Calculated properties

ZnMnSeTe (Pm)
functional: HSE
max. atomic spin moment ms: 4.393 μ_B